{"formula": "wurtzite-stannite copper zinc germanium selenide", "case": "-1.6% biaxial strain in the (100) plane", "xc": "r²SCAN", "lattice constant a [Å]": 7.957, "lattice constant b [Å]": 6.725, "lattice constant c [Å]": 6.399, "density [g/cm³]": 5.636, "mean distance to the nearest neighbour [Å]": 2.382, "shortest distance from Cu to its first shell of neighbours [Å]": 2.374, "experimental value": "unstrained Cu2ZnGeSe4 (stannite, I-42m): density 5.52 g/cm³ (X-ray)"}
{"formula": "Ta₂MoSe₄Te₂", "sg": "P3m1", "case": "+3% biaxial strain in the (0001) plane", "xc": "r2SCAN+rVV10", "lattice constant a [Å]": 3.578, "lattice constant c [Å]": 20.50, "density [g/cm³]": 7.517, "mean distance to the nearest neighbour [Å]": 2.661, "shortest distance from Te to its first shell of neighbours [Å]": 2.728, "longest distance from Te to its first shell of neighbours [Å]": 2.729}